Relaxed structures from a DFT study of S substituting for Al at the coincidence interface of Al3Sc(111) with N-terminated wurtzite AlN(000-1)

They can include metastable forms and reference structures, such as a clean host or a free molecule. Learned potentials proposed many of the starting structures, and made any amorphous part.

A periodic cell (Al132N52SSc27), relaxed in r2SCAN with the first 42 atoms held:
212
Lattice="11.5584 0 0 -5.7792 10.0099 0 0.4357 -1.8215 26.6868" pbc="T T T"
Al 9.463 2.091 21.524
N 1.896 -0.734 21.646
N 5.02 0.044 21.645
N 8.093 0.797 21.587
N -0.288 1.554 21.588
N 5.932 3.157 21.632
N -2.54 3.924 21.591
N 0.586 4.606 21.641
N 3.678 5.422 21.628
N -1.651 6.96 21.646
N 4.521 8.515 21.634
N 2.839 2.342 21.706
N 6.767 6.238 21.708
N 1.432 7.695 21.701
Al 0.093 -0.245 22.242
Al 3.24 0.523 22.241
Al 6.345 1.363 22.238
Al 4.173 3.673 22.249
Al -1.172 5.153 22.244
Al 1.919 5.875 22.246
Al 4.947 6.727 22.242
Al -3.413 7.491 22.241
Al -0.34 8.261 22.237
Al 8.54 -0.987 22.253
Al 1.031 2.829 22.266
Al 7.252 4.425 22.26
Al 2.216 -0.417 24.783
Al 5.123 -0.433 24.786
Al 5.075 4.538 24.823
Al 2.209 4.629 24.821
Al -2.12 7.066 24.789
Al 3.72 7.064 24.816
Al 8.05 -0.421 24.884
Al 10.939 -0.405 24.853
Al 6.552 2.018 24.858
Al 0.74 2.106 24.886
Sc 3.612 2.074 24.883
Al 7.989 4.525 24.888
Al -0.712 4.599 24.859
Sc 6.587 7.032 24.88
Sc 0.801 7.121 24.885
Sc 9.444 2.069 24.973
Al 3.254 2.235 0.541
Al 4.69 4.731 0.521
Al 1.79 4.77 0.541
Al 6.126 7.228 0.541
Al 0.346 7.256 0.527
Al 1.828 9.747 0.54
Al -3.97 9.758 0.537
Al -1.097 9.75 0.541
Al 4.709 9.756 0.518
Sc 6.147 2.208 0.579
Al 9.049 2.233 0.575
Sc 0.385 2.268 0.579
Al 7.565 4.732 0.575
Al -1.091 4.769 0.577
Sc 3.249 7.25 0.582
Sc -2.562 7.258 0.583
Al 0.382 0.594 2.92
Sc 3.263 0.589 2.923
Al 6.158 0.58 2.928
Sc 9.056 0.58 2.91
Al -1.065 3.1 2.942
Al 1.823 3.102 2.917
Al 4.709 3.086 2.923
Al 7.605 3.089 2.936
Sc 0.375 5.608 2.924
Al 3.258 5.601 2.93
Sc 6.142 5.595 2.916
Al -3.959 8.094 2.928
Al -1.075 8.101 2.937
Al 1.823 8.097 2.938
Al 4.71 8.093 2.922
Al -2.52 5.6 2.952
Al 1.822 1.443 5.279
Al 4.723 1.431 5.291
Al 7.625 1.427 5.27
Al 10.5 1.429 5.292
Sc 3.275 3.943 5.279
Sc 9.06 3.947 5.333
Al 0.394 3.962 5.298
Al 6.168 3.962 5.279
Al 7.607 6.449 5.317
Al -1.052 6.451 5.324
Al 1.828 6.451 5.322
Al 4.712 6.456 5.3
Al -2.501 8.936 5.309
Sc 0.387 8.943 5.309
Al 3.281 8.935 5.298
Sc 6.171 8.942 5.27
Al 1.878 -0.176 7.647
Al 7.635 -0.216 7.624
Al 10.537 -0.214 7.644
Sc 0.4 2.32 7.635
Sc 6.244 2.301 7.588
Al 4.776 4.838 7.599
Al 4.693 -0.209 7.739
Al 3.313 2.237 7.655
Al 9.094 2.286 7.678
Al -1.033 4.806 7.709
Al 1.873 4.779 7.687
Al 7.65 4.809 7.723
Sc -2.493 7.288 7.723
Al 0.371 7.315 7.742
Sc 3.265 7.305 7.749
Al 6.189 7.331 7.682
Al 4.798 3.152 9.74
Al 6.164 0.624 9.851
Al 0.524 0.713 9.914
Sc 9.046 0.582 10.017
Al 2.033 3.067 9.967
Al 4.752 8.196 10.022
Al -3.939 8.385 10.019
Al -1.044 3.091 10.085
Al 7.67 3.099 10.111
Sc 0.435 5.527 10.082
Al 3.351 5.614 10.106
Sc 6.242 5.709 10.115
Al -2.452 5.672 10.168
Al 1.693 8.128 10.243
Al -1.141 8.21 10.304
S 5.016 1.655 11.691
Sc 2.931 0.414 12.066
Sc 0.085 -0.537 12.312
Al 0.785 2.689 12.324
Sc 3.804 3.763 12.262
Al -3.554 7.275 12.345
Al 9.347 2.173 12.406
Al 7.544 4.483 12.394
Al -1.193 4.899 12.408
Al 1.871 6.208 12.395
Al 4.816 6.65 12.429
Al 3.169 8.868 12.381
Sc 6.266 -0.379 12.616
N 3.161 0.498 14.255
N 9.42 2.046 14.346
N 0.956 2.844 14.281
N 4.073 3.604 14.332
N 7.218 4.342 14.295
N -1.199 5.166 14.32
N 1.876 5.956 14.313
N -3.445 7.409 14.27
N -0.313 8.325 14.302
N 2.723 9.012 14.319
N 0.089 -0.265 14.396
N 6.314 1.185 14.395
N 4.988 6.659 14.373
Al 1.881 -0.788 14.842
Al 2.741 2.29 14.814
Al 5.876 3.018 14.785
Al -2.55 3.859 14.84
Al 0.565 4.649 14.831
Al 6.766 6.137 14.842
Al -1.617 6.994 14.78
Al 4.907 0.028 14.944
Al 8.084 0.787 14.901
Al -0.361 1.537 14.863
Al 3.649 5.402 14.882
Al 1.402 7.739 14.884
Al 4.52 8.462 14.865
N 2.763 2.309 16.727
N 5.885 3.098 16.721
N 0.567 4.638 16.74
N 6.779 6.175 16.741
N -1.665 6.958 16.715
N 1.889 -0.777 16.751
N 4.95 0.018 16.82
N 8.126 0.789 16.827
N -0.344 1.565 16.791
N -2.553 3.864 16.776
N 3.651 5.403 16.776
N 1.429 7.716 16.776
N 4.528 8.472 16.766
Al 8.544 -1.029 17.311
Al 0.105 -0.265 17.259
Al 3.184 0.53 17.321
Al 6.309 1.31 17.267
Al 9.448 2.078 17.338
Al 1.015 2.85 17.282
Al 4.106 3.596 17.267
Al 7.205 4.384 17.271
Al -1.209 5.172 17.259
Al 1.882 5.923 17.309
Al 4.999 6.681 17.293
Al -3.439 7.445 17.288
Al -0.349 8.232 17.304
N 8.535 -1.036 19.205
N 0.118 -0.264 19.169
N 3.205 0.542 19.219
N 6.307 1.321 19.177
N 1.044 2.848 19.185
N 4.12 3.612 19.184
N 7.21 4.421 19.178
N -1.195 5.182 19.168
N 1.887 5.92 19.207
N 5.002 6.699 19.198
N -3.439 7.458 19.2
N -0.333 8.239 19.21
N 9.455 2.086 19.333
Al 1.892 -0.759 19.744
Al 4.991 0.03 19.736
Al 8.035 0.733 19.679
Al -0.223 1.529 19.679
Al 5.897 3.124 19.736
Al -2.572 3.987 19.68
Al 0.571 4.631 19.745
Al 3.672 5.409 19.731
Al -1.658 6.964 19.746
Al 4.543 8.489 19.74
Al 2.814 2.341 19.775
Al 6.766 6.21 19.768
Al 1.429 7.695 19.773

A periodic cell (Al132N52SSc27), relaxed in r2SCAN with the first 42 atoms held:
212
Lattice="11.5584 0 0 -5.7792 10.0099 0 0.4357 -1.8215 26.6868" pbc="T T T"
Al 9.463 2.091 21.524
N 1.896 -0.734 21.646
N 5.02 0.044 21.645
N 8.093 0.797 21.587
N -0.288 1.554 21.588
N 5.932 3.157 21.632
N -2.54 3.924 21.591
N 0.586 4.606 21.641
N 3.678 5.422 21.628
N -1.651 6.96 21.646
N 4.521 8.515 21.634
N 2.839 2.342 21.706
N 6.767 6.238 21.708
N 1.432 7.695 21.701
Al 0.093 -0.245 22.242
Al 3.24 0.523 22.241
Al 6.345 1.363 22.238
Al 4.173 3.673 22.249
Al -1.172 5.153 22.244
Al 1.919 5.875 22.246
Al 4.947 6.727 22.242
Al -3.413 7.491 22.241
Al -0.34 8.261 22.237
Al 8.54 -0.987 22.253
Al 1.031 2.829 22.266
Al 7.252 4.425 22.26
Al 2.216 -0.417 24.783
Al 5.123 -0.433 24.786
Al 5.075 4.538 24.823
Al 2.209 4.629 24.821
Al -2.12 7.066 24.789
Al 3.72 7.064 24.816
Al 8.05 -0.421 24.884
Al 10.939 -0.405 24.853
Al 6.552 2.018 24.858
Al 0.74 2.106 24.886
Sc 3.612 2.074 24.883
Al 7.989 4.525 24.888
Al -0.712 4.599 24.859
Sc 6.587 7.032 24.88
Sc 0.801 7.121 24.885
Sc 9.444 2.069 24.973
Al 3.249 2.224 0.542
Al 4.686 4.718 0.525
Al 1.785 4.755 0.547
Al 0.339 7.243 0.531
Al 6.12 7.214 0.545
Al -3.975 9.746 0.542
Al -1.103 9.736 0.544
Al 1.822 9.735 0.545
Al 4.702 9.744 0.527
Sc 6.142 2.196 0.584
Al 9.043 2.221 0.581
Sc 0.378 2.254 0.584
Al 7.56 4.719 0.584
Al -1.097 4.756 0.584
Sc -2.567 7.245 0.594
Sc 3.242 7.237 0.583
Al 0.368 0.573 2.932
Sc 3.252 0.566 2.926
Al 6.146 0.556 2.937
Sc 9.039 0.559 2.927
Al 1.811 3.077 2.924
Al 4.7 3.063 2.924
Sc 0.364 5.583 2.933
Al 3.25 5.575 2.929
Sc 6.133 5.571 2.928
Al -3.974 8.072 2.938
Al 1.808 8.073 2.943
Al 4.697 8.07 2.931
Al -1.079 3.076 2.955
Al 7.593 3.066 2.953
Al -2.531 5.58 2.972
Al -1.088 8.075 2.953
Al 1.81 1.408 5.3
Al 4.719 1.417 5.286
Al 7.614 1.386 5.309
Al 10.483 1.403 5.309
Al 0.378 3.929 5.312
Sc 3.264 3.914 5.276
Al 6.158 3.924 5.309
Al 1.818 6.413 5.321
Al 4.72 6.407 5.309
Al 7.608 6.425 5.341
Al -2.529 8.898 5.327
Sc 0.365 8.906 5.332
Al 3.262 8.906 5.306
Sc 6.141 8.909 5.281
Sc 9.05 3.91 5.356
Al -1.073 6.418 5.351
Al 1.805 -0.204 7.648
Al 4.649 -0.17 7.648
Al 3.304 2.212 7.643
Sc 6.223 2.223 7.649
Al 7.589 -0.308 7.7
Al 10.502 -0.235 7.662
Al 9.058 2.233 7.711
Sc 0.37 2.308 7.675
Al 1.887 4.721 7.693
Al 4.76 4.736 7.663
Al 7.62 4.777 7.718
Al 0.419 7.195 7.723
Sc 3.312 7.234 7.685
Al 6.195 7.293 7.699
Al -1.06 4.776 7.755
Sc -2.486 7.294 7.825
Al 0.474 0.697 9.927
Al 4.783 2.929 9.893
Al 6.073 0.449 9.989
Al 2.104 2.957 10.018
Al 3.385 5.511 10.036
Sc 8.965 0.556 10.087
Al 7.635 3.076 10.096
Sc 0.489 5.374 10.121
Sc 6.237 5.687 10.116
Al 1.8 7.967 10.066
Al 4.675 8.156 10.056
Al -4.077 8.374 10.115
S -1.683 9.07 10.071
Al -1.092 3.035 10.163
Al -2.492 5.513 10.156
Sc 3.124 0.627 11.945
Sc -0.304 8.093 12.035
Sc 0.049 -0.542 12.312
Al 6.387 1.578 12.341
Al 0.798 2.765 12.325
Sc 3.853 3.838 12.291
Al 9.304 2.204 12.442
Al -1.265 5.012 12.444
Al 1.957 6.177 12.413
Al 4.767 6.643 12.439
Al -3.356 7.203 12.385
Al 2.95 8.871 12.437
Al 7.401 4.396 12.456
N 3.21 0.537 14.15
N -0.337 8.243 14.219
N 6.353 1.333 14.269
N 0.966 2.853 14.278
N -3.476 7.432 14.308
N 0.108 -0.243 14.383
N 9.439 2.068 14.363
N 4.085 3.63 14.356
N 7.218 4.397 14.38
N -1.211 5.146 14.363
N 1.878 5.941 14.352
N 4.992 6.692 14.382
N 2.767 9.023 14.378
Al 4.987 0.024 14.739
Al 1.916 -0.75 14.807
Al 2.761 2.307 14.796
Al 5.867 3.121 14.845
Al 0.566 4.65 14.849
Al -1.658 6.969 14.804
Al 1.413 7.746 14.834
Al 8.107 0.796 14.871
Al -0.345 1.553 14.865
Al -2.557 3.87 14.879
Al 3.648 5.428 14.89
Al 6.756 6.185 14.877
Al 4.539 8.485 14.888
N 1.914 -0.747 16.724
N 4.994 0.035 16.683
N 2.772 2.316 16.711
N -1.663 6.968 16.726
N 1.424 7.729 16.746
N 8.109 0.809 16.797
N -0.339 1.574 16.793
N 5.884 3.11 16.751
N -2.553 3.872 16.805
N 0.569 4.639 16.755
N 3.659 5.42 16.787
N 6.776 6.198 16.773
N 4.546 8.492 16.784
Al 8.541 -1.016 17.285
Al 0.127 -0.248 17.26
Al 3.23 0.539 17.275
Al 6.307 1.316 17.27
Al 9.447 2.083 17.336
Al 1.023 2.852 17.285
Al 4.1 3.611 17.274
Al 7.208 4.405 17.287
Al -1.203 5.179 17.271
Al 1.88 5.94 17.297
Al 5 6.699 17.311
Al -3.436 7.47 17.286
Al -0.341 8.256 17.272
N 8.535 -1.026 19.19
N 0.132 -0.256 19.17
N 3.229 0.545 19.189
N 6.305 1.322 19.173
N 1.052 2.85 19.186
N 4.118 3.62 19.187
N 7.21 4.43 19.19
N -1.192 5.19 19.176
N 1.887 5.932 19.202
N 5.001 6.708 19.211
N -3.435 7.472 19.198
N -0.331 8.257 19.189
N 9.456 2.085 19.332
Al 1.905 -0.747 19.739
Al 4.996 0.033 19.743
Al 8.036 0.735 19.679
Al -0.219 1.534 19.679
Al 5.896 3.131 19.736
Al -2.57 3.991 19.68
Al 0.576 4.638 19.743
Al 3.669 5.418 19.731
Al -1.654 6.975 19.74
Al 4.545 8.499 19.735
Al 2.821 2.34 19.77
Al 6.768 6.221 19.769
Al 1.43 7.705 19.765

A periodic cell (Al132N52SSc27), relaxed in r2SCAN with the first 42 atoms held:
212
Lattice="11.5584 0 0 -5.7792 10.0099 0 0.4357 -1.8215 26.6868" pbc="T T T"
Al 9.463 2.091 21.524
N 1.896 -0.734 21.646
N 5.02 0.044 21.645
N 8.093 0.797 21.587
N -0.288 1.554 21.588
N 5.932 3.157 21.632
N -2.54 3.924 21.591
N 0.586 4.606 21.641
N 3.678 5.422 21.628
N -1.651 6.96 21.646
N 4.521 8.515 21.634
N 2.839 2.342 21.706
N 6.767 6.238 21.708
N 1.432 7.695 21.701
Al 0.093 -0.245 22.242
Al 3.24 0.523 22.241
Al 6.345 1.363 22.238
Al 4.173 3.673 22.249
Al -1.172 5.153 22.244
Al 1.919 5.875 22.246
Al 4.947 6.727 22.242
Al -3.413 7.491 22.241
Al -0.34 8.261 22.237
Al 8.54 -0.987 22.253
Al 1.031 2.829 22.266
Al 7.252 4.425 22.26
Al 2.216 -0.417 24.783
Al 5.123 -0.433 24.786
Al 5.075 4.538 24.823
Al 2.209 4.629 24.821
Al -2.12 7.066 24.789
Al 3.72 7.064 24.816
Al 8.05 -0.421 24.884
Al 10.939 -0.405 24.853
Al 6.552 2.018 24.858
Al 0.74 2.106 24.886
Sc 3.612 2.074 24.883
Al 7.989 4.525 24.888
Al -0.712 4.599 24.859
Sc 6.587 7.032 24.88
Sc 0.801 7.121 24.885
Sc 9.444 2.069 24.973
Al 3.226 2.225 0.545
Al 4.664 4.719 0.531
Al 1.763 4.756 0.547
Al 0.317 7.244 0.528
Al 6.096 7.217 0.546
Al -4.001 9.749 0.541
Al -1.126 9.74 0.541
Al 1.801 9.74 0.544
Al 4.679 9.745 0.524
Sc 6.116 2.2 0.59
Al 9.018 2.224 0.583
Sc 0.355 2.258 0.586
Al 7.534 4.718 0.582
Al -1.119 4.756 0.584
Sc -2.593 7.246 0.586
Sc 3.22 7.236 0.582
Al 0.324 0.573 2.926
Sc 3.211 0.57 2.926
Al 6.102 0.568 2.938
Sc 8.994 0.562 2.928
Al 1.772 3.081 2.937
Sc 0.323 5.584 2.928
Al 3.21 5.575 2.944
Sc 6.089 5.569 2.933
Al -4.023 8.075 2.925
Al -1.133 8.078 2.932
Al 1.77 8.077 2.932
Al 4.653 8.072 2.928
Al -1.125 3.077 2.954
Al 4.657 3.065 2.953
Al 7.539 3.064 2.97
Al -2.578 5.572 2.955
Al 1.738 1.412 5.285
Al 4.664 1.405 5.328
Al 7.518 1.409 5.34
Al 10.408 1.405 5.31
Al 0.319 3.934 5.31
Sc 3.21 3.908 5.335
Al -1.132 6.412 5.308
Al 1.761 6.416 5.307
Al 4.642 6.414 5.322
Al 7.514 6.408 5.313
Al -2.579 8.908 5.3
Sc 0.32 8.908 5.28
Al 3.197 8.929 5.309
Sc 6.082 8.914 5.278
Al 6.083 3.907 5.353
Sc 8.974 3.916 5.357
Al 4.597 -0.303 7.643
Al 1.756 -0.21 7.646
Al 3.146 2.145 7.648
Al 7.47 -0.25 7.697
Al 10.403 -0.214 7.665
Al 8.934 2.242 7.716
Sc 0.288 2.31 7.652
Al -1.14 4.759 7.714
Al 1.795 4.759 7.702
Al 4.663 4.805 7.731
Sc -2.639 7.209 7.676
Al 0.276 7.246 7.661
Sc 3.182 7.292 7.687
Al 6.072 7.316 7.695
Sc 6.027 2.24 7.822
Al 7.496 4.735 7.756
Al 0.389 0.709 9.899
Al -1.305 8.108 9.93
Al 1.894 3.075 9.996
Al 4.639 8.22 10.041
Al -4.073 8.387 10.017
Al 5.888 0.33 10.119
Sc 8.836 0.588 10.117
S 4.078 2.038 10.076
Al -1.163 3.105 10.1
Sc 0.352 5.527 10.085
Al 3.303 5.617 10.078
Sc 6.206 5.777 10.125
Al 1.705 8.016 10.052
Al 7.568 3.121 10.15
Al -2.541 5.575 10.164
Sc 3.217 0.412 11.947
Sc 4.271 3.721 12.032
Sc 0.072 -0.549 12.304
Al 0.76 2.725 12.34
Al -3.267 7.334 12.311
Sc -0.003 8.363 12.302
Al 6.553 1.525 12.403
Al 7.398 4.418 12.445
Al -1.238 4.959 12.435
Al 1.944 6.176 12.426
Al 4.778 6.654 12.414
Al 9.378 2.219 12.464
Al 2.966 8.855 12.452
N 3.258 0.529 14.152
N 4.135 3.623 14.218
N 6.414 1.306 14.335
N 0.996 2.845 14.265
N -3.414 7.444 14.257
N 0.141 -0.251 14.38
N 9.473 2.069 14.392
N 7.257 4.412 14.363
N -1.186 5.157 14.354
N 1.912 5.92 14.356
N 5.017 6.686 14.352
N -0.296 8.25 14.36
N 2.81 9.018 14.403
Al 2.814 2.327 14.735
Al 1.952 -0.745 14.801
Al 5.02 0.051 14.808
Al 5.9 3.118 14.805
Al 0.592 4.641 14.845
Al 3.687 5.385 14.839
Al 6.795 6.199 14.845
Al -1.628 6.963 14.839
Al 8.158 0.788 14.909
Al -0.31 1.546 14.87
Al -2.527 3.875 14.879
Al 1.48 7.72 14.881
Al 4.577 8.475 14.892
N 1.941 -0.748 16.72
N 5.015 0.045 16.724
N 2.806 2.327 16.676
N 5.905 3.119 16.726
N 6.804 6.207 16.748
N -1.649 6.96 16.747
N 8.144 0.804 16.828
N -0.309 1.569 16.796
N -2.531 3.873 16.806
N 0.588 4.634 16.75
N 3.69 5.403 16.755
N 1.463 7.718 16.775
N 4.577 8.484 16.786
Al 8.575 -1.022 17.302
Al 0.153 -0.253 17.262
Al 3.246 0.55 17.275
Al 6.335 1.329 17.271
Al 9.477 2.085 17.341
Al 1.055 2.849 17.274
Al 4.127 3.608 17.271
Al 7.227 4.41 17.273
Al -1.182 5.173 17.28
Al 1.914 5.922 17.294
Al 5.023 6.688 17.297
Al -3.418 7.472 17.295
Al -0.316 8.252 17.274
N 8.552 -1.03 19.2
N 0.145 -0.257 19.171
N 3.236 0.549 19.189
N 6.32 1.329 19.175
N 1.069 2.848 19.18
N 4.132 3.618 19.184
N 7.221 4.433 19.181
N -1.177 5.188 19.181
N 1.905 5.923 19.199
N 5.013 6.702 19.203
N -3.426 7.473 19.203
N -0.317 8.255 19.192
N 9.471 2.088 19.336
Al 1.915 -0.746 19.741
Al 5.007 0.036 19.738
Al 8.049 0.735 19.676
Al -0.207 1.534 19.679
Al 5.909 3.133 19.737
Al -2.56 3.992 19.679
Al 0.59 4.634 19.743
Al 3.683 5.414 19.733
Al -1.642 6.975 19.74
Al 4.559 8.495 19.736
Al 2.832 2.341 19.773
Al 6.778 6.22 19.77
Al 1.443 7.7 19.763

A periodic cell (Al132N52SSc27), relaxed in r2SCAN with the first 42 atoms held:
212
Lattice="11.5584 0 0 -5.7792 10.0099 0 0.4357 -1.8215 26.6868" pbc="T T T"
Al 9.463 2.091 21.524
N 1.896 -0.734 21.646
N 5.02 0.044 21.645
N 8.093 0.797 21.587
N -0.288 1.554 21.588
N 5.932 3.157 21.632
N -2.54 3.924 21.591
N 0.586 4.606 21.641
N 3.678 5.422 21.628
N -1.651 6.96 21.646
N 4.521 8.515 21.634
N 2.839 2.342 21.706
N 6.767 6.238 21.708
N 1.432 7.695 21.701
Al 0.093 -0.245 22.242
Al 3.24 0.523 22.241
Al 6.345 1.363 22.238
Al 4.173 3.673 22.249
Al -1.172 5.153 22.244
Al 1.919 5.875 22.246
Al 4.947 6.727 22.242
Al -3.413 7.491 22.241
Al -0.34 8.261 22.237
Al 8.54 -0.987 22.253
Al 1.031 2.829 22.266
Al 7.252 4.425 22.26
Al 2.216 -0.417 24.783
Al 5.123 -0.433 24.786
Al 5.075 4.538 24.823
Al 2.209 4.629 24.821
Al -2.12 7.066 24.789
Al 3.72 7.064 24.816
Al 8.05 -0.421 24.884
Al 10.939 -0.405 24.853
Al 6.552 2.018 24.858
Al 0.74 2.106 24.886
Sc 3.612 2.074 24.883
Al 7.989 4.525 24.888
Al -0.712 4.599 24.859
Sc 6.587 7.032 24.88
Sc 0.801 7.121 24.885
Sc 9.444 2.069 24.973
Al 3.21 2.222 0.541
Al 4.649 4.718 0.526
Al 1.749 4.755 0.54
Al 0.302 7.243 0.52
Al 6.079 7.213 0.541
Al -4.014 9.747 0.54
Al -1.141 9.738 0.537
Al 1.785 9.736 0.54
Al 4.666 9.742 0.52
Sc 6.101 2.198 0.58
Al 9.005 2.22 0.575
Sc 0.341 2.255 0.58
Al 7.52 4.716 0.576
Al -1.134 4.755 0.576
Sc -2.609 7.245 0.58
Sc 3.205 7.235 0.581
Al 0.298 0.569 2.923
Sc 3.184 0.567 2.923
Al 6.075 0.568 2.927
Sc 8.967 0.556 2.916
Al -1.152 3.075 2.937
Al 1.744 3.077 2.926
Al 4.628 3.062 2.935
Al 7.514 3.061 2.95
Al -2.605 5.571 2.943
Sc 0.294 5.586 2.91
Al 3.181 5.574 2.937
Sc 6.06 5.565 2.924
Al -4.052 8.072 2.917
Al -1.16 8.078 2.92
Al 1.741 8.076 2.921
Al 4.626 8.065 2.928
Al 1.723 1.407 5.29
Al 4.617 1.409 5.308
Al 7.494 1.395 5.315
Al 10.368 1.392 5.279
Al 0.276 3.923 5.27
Sc 3.166 3.906 5.308
Al 6.044 3.905 5.323
Sc 8.935 3.905 5.334
Al -1.164 6.411 5.29
Al 1.724 6.416 5.299
Al 4.603 6.401 5.32
Al 7.475 6.402 5.3
Al -2.616 8.901 5.28
Sc 0.274 8.914 5.269
Al 3.157 8.896 5.299
Sc 6.051 8.907 5.281
Al 4.537 -0.254 7.647
Al 10.304 -0.251 7.599
Sc 0.207 2.287 7.587
Al 1.693 4.75 7.623
Sc -2.666 7.228 7.637
Al 0.241 7.263 7.642
Al 7.437 -0.275 7.682
Al 1.728 -0.217 7.661
Al 3.156 2.202 7.738
Sc 6.037 2.237 7.723
Al 8.892 2.249 7.723
Al 4.583 4.704 7.743
Al 7.456 4.742 7.71
Al -1.203 4.764 7.679
Sc 3.143 7.216 7.747
Al 6.027 7.271 7.687
Al 0.187 0.61 9.743
Al 1.699 3.056 9.849
Al -1.34 8.139 9.914
Al 5.81 0.442 10.021
Sc 0.295 5.575 10.017
Al 1.631 8.056 10.016
Al -4.137 8.266 9.964
Sc 8.815 0.578 10.116
Al -1.198 3.12 10.115
Al -2.613 5.587 10.086
Sc 6.098 5.65 10.083
Al 4.565 8.135 10.109
Al 7.413 3.072 10.17
Al 3.217 5.439 10.237
Al 4.559 2.944 10.3
S 1.395 1.537 11.681
Sc 3.51 0.357 12.07
Sc 0.161 -0.554 12.271
Al -3.188 7.365 12.307
Sc -0.026 8.379 12.297
Al 6.596 1.299 12.364
Al 9.233 2.303 12.401
Al 7.458 4.543 12.406
Al -1.234 5.015 12.399
Al 1.849 6.353 12.371
Al 4.791 6.556 12.396
Al 2.934 8.894 12.441
Sc 2.524 3.644 12.611
N 0.17 -0.248 14.35
N 3.317 0.507 14.255
N 6.422 1.345 14.296
N 9.52 2.096 14.306
N 4.054 3.601 14.302
N 7.232 4.412 14.317
N -1.159 5.153 14.337
N 1.944 5.884 14.3
N 5.006 6.679 14.315
N -3.401 7.441 14.258
N 8.62 -0.979 14.393
N 1.144 2.887 14.386
N -0.266 8.243 14.371
Al 1.977 -0.753 14.818
Al 5.072 0.038 14.84
Al -0.226 1.605 14.804
Al 5.859 3.14 14.781
Al -2.522 3.887 14.84
Al 6.797 6.199 14.826
Al -1.606 6.957 14.837
Al 8.197 0.82 14.874
Al 2.85 2.255 14.937
Al 0.609 4.625 14.877
Al 3.699 5.378 14.888
Al 1.51 7.714 14.858
Al 4.6 8.49 14.882
N 1.952 -0.751 16.734
N 5.055 0.038 16.749
N 5.914 3.122 16.715
N 6.807 6.207 16.732
N -1.638 6.962 16.746
N 8.163 0.818 16.794
N -0.297 1.578 16.765
N 2.842 2.298 16.81
N -2.524 3.878 16.776
N 0.596 4.66 16.78
N 3.7 5.415 16.784
N 1.49 7.712 16.757
N 4.597 8.487 16.773
Al 8.592 -1.013 17.282
Al 0.163 -0.237 17.255
Al 3.277 0.517 17.319
Al 6.359 1.339 17.274
Al 9.496 2.093 17.322
Al 1.06 2.854 17.27
Al 4.151 3.613 17.301
Al 7.236 4.409 17.261
Al -1.178 5.177 17.282
Al 1.923 5.931 17.318
Al 5.037 6.699 17.308
Al -3.411 7.467 17.292
Al -0.29 8.242 17.273
N 8.56 -1.023 19.186
N 0.15 -0.25 19.167
N 3.252 0.531 19.218
N 6.334 1.333 19.175
N 1.068 2.851 19.184
N 4.148 3.625 19.204
N 7.229 4.434 19.173
N -1.178 5.187 19.182
N 1.913 5.928 19.214
N 5.024 6.709 19.208
N -3.421 7.469 19.201
N -0.303 8.248 19.192
N 9.476 2.091 19.326
Al 1.918 -0.75 19.745
Al 5.023 0.03 19.742
Al 8.06 0.738 19.676
Al -0.202 1.539 19.681
Al 5.92 3.135 19.742
Al -2.557 3.992 19.68
Al 0.592 4.634 19.743
Al 3.692 5.419 19.739
Al -1.637 6.973 19.74
Al 4.566 8.502 19.735
Al 2.838 2.339 19.765
Al 6.786 6.219 19.772
Al 1.453 7.704 19.768
